Calculated properties

OH-terminated amorphous SiO₂ (4.1 OH nm⁻²), reaction [CH3O3S]* + MoCl5 → Cl* + [CH3O3S]MoCl4 at a full inhibitor layer of methanesulfonic acid (bound by MeSO3H + OH* → CH3SO3* + H2O; 3.4 per nm²), 1.45 nm² periodic slab, gas held at 10 Pa | transition-state theory on r²SCAN+rVV10 (remark: not checked against measurements; a structure isn't fully relaxed; from a constrained structure, not a true saddle; one patch of a glass that a learned potential made; the slab has a lower form; with estimated vibrations) | base-10 logarithm of the per-site net rate in s⁻¹ at 250 °C, assuming no competing reactions: -5.1 | base-10 logarithm of the per-site net rate in s⁻¹ at 400 °C, assuming no competing reactions: -4.1 | base-10 logarithm of the per-site net rate in s⁻¹ at 550 °C, assuming no competing reactions: -3.4